[rev-vdW-DF2] reaction WH2Cp2* + O* → WH2(cyclo[CCHCHCHCH])(Cp)* + OH* on W(110) (remark: the barrier may be far too high, as the path may not begin at the reactant's lowest pose): transition-state C–H bond length for the bond being broken = 1.62 angstrom, TS H···O distance (bond formation) = 1.16 angstrom, magnitude of the TS imaginary frequency with the slab atoms held fixed = 1145 cm^-1, net adsorbate charge at the transition state from Bader analysis = -2.26 e, ZPE correction to the forward barrier = -0.18 eV